zinc-blende CdS in F-43m, Sb on S's site; DFT-r2SCAN; nearest-neighbour Sb–S distance, charge state +5: 2.45 Å; magnitude of the Sb displacement from its lattice site for defect charge +5: 2.05 Å; nearest-neighbour Sb–S distance, charge state +3: 2.51 Å; magnitude of the Sb displacement from its lattice site for defect charge +3: 1.48 Å; nearest-neighbour Sb–Cd distance, charge state 0: 2.68 Å; magnitude of the Sb displacement from its lattice site for defect charge 0: 0.03 Å